DFT results

Within HISS, substitutional N on an O site with added H near the amorphous HfO₂/amorphous In₃GaZn₂O₈ interface (6.4 Å into the a-In₃GaZn₂O₈ from interface 1) (remark: one site in one model; the passivant doesn't stay bonded at the defect; includes a wider rearrangement of the stack; the same calculation in HSE06 missed its lab check) is found to have a transition level above valence band of amorphous In3GaZn2O8 (+4/+3) of 1.94 eV and a transition level above valence band of amorphous In3GaZn2O8 (+3/0) of 2.16 eV.
vacant O site near the boundary between non-crystalline Al₂O₃ and non-crystalline In₃GaZn₂O₈ (layer: amorphous In₃GaZn₂O₈, distance from interface 2: 4.2 Å, bonded atoms: 3 In) was studied in HSE06 (remark: one site in one model; one charge is only metastable; the glass itself may hold the carrier; the defect moves or rebonds away from this site; not converged with the cell's size; a lower structure may be missing; this method missed its lab check), where its transition level above valence band of amorphous In3GaZn2O8 (+2/0) equals 2.79 eV, its transition level below conduction band of amorphous In3GaZn2O8 (+2/0) equals -0.53 eV, its transition level above valence band of amorphous Al2O3 (+2/0) equals 3.27 eV and its transition level below conduction band of amorphous Al2O3 (+2/0) equals 2.16 eV.